Computed values

| formula | space group | functional | remark | result |
|---|---|---|---|---|
| Ni3Pt4Si | No. 139 | r²SCAN | - | nearest-neighbour bond length d(Ni–Pt) 2.58 Å; nearest-neighbour bond length d(Pt–Si) 2.58 Å |
| V2Ni3Ge | No. 194 | r²SCAN | - | distance between nearest nickel atoms 2.30 Å; nearest-neighbour bond length d(Ni–Ge) 2.33 Å; distance between nearest vanadium atoms 2.68 Å |
| MgNi6Sn | P-6m2 | r²SCAN | - | ⟨V_Bader⟩(Mg) 5.0 Å^3; ⟨V_Bader⟩(Ni) 13.0 Å^3; ⟨V_Bader⟩(Sn) 15.2 Å^3 |
| PdIr5S8 | No. 216 | r²SCAN | metallic, and in good metals electrons carry most of the heat | K/μ 4.80; speed of sound (longitudinal) 4.60 km s⁻¹; transverse sound velocity 1.86 km s⁻¹; average elastic wave velocity v_m 2.11 km s⁻¹; Debye temperature θ_D 243 K; κ_L,min 0.69 W/mK |
| Rb2Ca(CO3)2 | No. 166 | r²SCAN | - | nearest-neighbour bond length d(C–O) 1.29 Å; nearest-neighbour bond length d(Ca–O) 2.33 Å; nearest-neighbour bond length d(Rb–O) 2.91 Å |
| Cs3Nd2ErSe6 | No. 12 | r²SCAN+rVV10 | - | electron effective mass along b 0.44 m₀; m_e* along a 0.45 m₀; out-of-plane (⊥ ab) electron effective mass m* 0.60 m₀ |
| NiHI3 | P-1 | r²SCAN+U+rVV10 | - | computed E_g 1.65 eV |
| RbHgF | No. 129 | r²SCAN+rVV10 | - | nearest-neighbour bond length d(Rb–F) 2.74 Å; nearest-neighbour bond length d(Hg–F) 2.88 Å |
| FrEuPS4 | P21/m | r²SCAN+rVV10 | - | magnitude of the Eu spin magnetic moment with spin-orbit coupling 6.80 μB; total spin moment M_spin with spin–orbit coupling (SOC) 6.97 μB per formula unit |
| Ag(VO)2(PO4)2 | P21/c | r²SCAN+U | - | modulus of rigidity (G) 37.6 GPa; elastic modulus (E) 98.0 GPa; Poisson ratio 0.30; density 3.97 g/cc; bulk modulus −V(∂P/∂V) 80.8 GPa; A^U 0.74 |
| C8H20N6NiS2 | No. 2 | r²SCAN+rVV10 | - | average Bader charge of Ni 0.70 e; average Bader charge of C 0.49 e; average Bader charge of N -0.98 e; average Bader charge of H 0.09 e; average Bader charge of S -0.24 e |
| MnPd4PtP | P4/mmm | r²SCAN | - | modulus of rigidity (G) 66.9 GPa; elastic modulus (E) 179 GPa; Poisson ratio 0.34; density 11.2 g/cc; bulk modulus −V(∂P/∂V) 182 GPa; A^U 0.52 |